First-principles data

[r²SCAN] HfZrO4 (space group Pc), vacancy of O next to interstitial H, polar orthorhombic phase, Hf and Zr in alternate (001) planes, charge -1, on the O site with 2 Hf at 2.13 to 2.25 Å and 2 Zr at 2.13 to 2.26 Å, atom: Hf with 1 H at 1.98 Å and 6 O at 2.06 to 2.23 Å, 2.0 Å from the defect: ground-state partial charge on hafnium from Bader analysis = 2.57 e, change in Hf Bader charge relative to the perfect crystal = -0.09 e
[PBEsol with spin–orbit coupling + Landauer transport] fcc Cu (bottom) / fcc Ir (top) interface on (111) planes, min. energy of 3 small samples, bottom → top, 13:12 in-plane cells, strain ε_max = 1.7%, twist θ = 16° between close-packed rows, ~50 at.% randomly swapped between the two interface planes (remark: the same calculation in r2SCAN missed its lab check on sharp joins of pure metals; the mixing is imposed, and needn't be stable): Sharvin-corrected specific resistance = 0.811 fΩ m², mean electron reflectance for upward incidence from the lower Cu = 41.0 %, mean electron reflection probability for incidence from the upper Ir = 65.1 %, Landauer G/A = 0.6540 ×10¹⁵ S/m²
[detailed balance with unit sticking on rev-vdW-DF2] SiCl3CH3 adsorbed on Ru(0001) (remark: this method missed its lab check on binding energies): log10(kd/s⁻¹) for desorption at 200 °C = 9.8, log10(kd/s⁻¹) for desorption at 300 °C = 10.8, log10(kd/s⁻¹) for desorption at 400 °C = 11.5
[CCSD(T)//ωB97X-D3(BJ)] the gas-phase dissociative ionization e⁻ + GeBrI → GeI + Br⁺ + 2 e⁻ (remark: not checked against measurements): minimum energy thermochemically required for the reaction at 0 K = 14.96 eV
[ωB97M-V/SMD//B3LYP-D4 with no outer waters] [Fe(H2P2O7)(H2O)4]+ in aqueous media, octahedral, sextet, ligand bound by 2 phosphoryl O, protonated at phosphoryl O ×2; ligand, in any protonation state: pyrophosphate: Wiberg bond order from Fe to the ligand's phosphoryl O = 0.37, WBI_min(Fe–OH2) = 0.22, max Wiberg BO for Fe–aqua bonds = 0.23
[r²SCAN-D4/SMD//B3LYP-D4] the aqueous cleavage of the Zn-O bond of Zn(OH)(H2O)2-OZn(OH)(H2O)2 (a cluster model of an oxide of In, Ga, Zn or Sn, such as IGZO or ITO) by HF with H3O⁺, 3 further explicit waters, etchant at 1 mol/L, its parts already together, a path on which the metal first binds the new group (remark: this method missed its lab check; the change with temperature is unreliable; the metal has fewer neighbors than in many solids, so may react far more easily than its film; the metal may hold too few waters; ωB97M-V's barriers on metals are below measured ones; forms with a further bridge, which can be much lower, were left out): log10(k_Eyring/s⁻¹) per bond at 80 °C with 1 mol/L pre-associated etchant = 9.0
[r²SCAN+rVV10] free-standing α-Al2O3(11-20) thin film (corundum, R-3c, 6 cation layers), reference cell for hkl: 4.8 × 4.8 × 13.0 Å, adsorbate loading per face: 2 HF per 36 Å² (remark: not checked against measurements): d_1,2 (cation layers numbered from the surface, mean of both surfaces) = 2.386 Å, d_2,3 (cation layers numbered from the surface, mean of both surfaces) = 2.375 Å, d_3,4 (cation layers numbered from the surface, mean of both surfaces) = 2.376 Å
[r²SCAN+rVV10] amorphous InGaZnO4 with 6.9 OH per nm², O atom (in C6H15O3Si; bonded to C and Si; accepting an H bond from O; one of 2 alike) of the adsorbed product of the step O-H* + Si(OEt)4 → O-Si(OEt)3* + EtOH, coverage 0.86 per nm² (remark: one small patch, and a learned potential made the glass; the surface is metastable, as it has a lower form; the product may have lower forms): O-C bond distance = 1.43 Å, O-Si bond distance = 1.64 Å, H···A hydrogen-bond length (accepted from O) = 2.01 Å, z − z(top heavy atom of the adsorbate-free surface) = 1.5 Å
[r²SCAN+rVV10] 2×1-reconstructed Si(100) with both atoms of each dimer terminated by one Cl apiece, reaction SiCl4 → SiCl3* + Cl* (opening one of the surface's Si-Si bonds), slab cell with a surface area of 1.18 nm² (remark: not checked against measurements): reaction energy to the adsorbed products relative to the separated reactants (annealed surface) = 1.89 eV
[CCSD(T)//PBE0-D3(BJ)] gas-phase reaction SbH2Me → SbH2 + Me: BDE at 298 K = 236.5 kJ/mol
[a collision-limit estimate on r²SCAN-D4//PBE0-D3(BJ)] gas-phase reaction HfEt(NMe2)3 → HfEt(NMe2)2 + NMe2 (remark: not checked against measurements): upper limit of log10 k∞ (k∞ in s⁻¹) at 200 °C = -21.5, upper limit of log10 k∞ (k∞ in s⁻¹) at 300 °C = -14.3, upper limit of log10 k∞ (k∞ in s⁻¹) at 400 °C = -9.2
[r²SCAN ΔSCF on r²SCAN+rVV10 geometries] bare Ge(100) in the p(2×2) buckled-dimer reconstruction, C atom (bonded to 2 H, O and C) of intact adsorbed EtOH, surface coverage 0.78 nm⁻² (remark: less sure, as electrons probably drifted into a level that the hole pulls down): C 1s XPS binding energy referred to the vacuum level of the surface before adsorption and calibrated to a single measured peak = 291.78 eV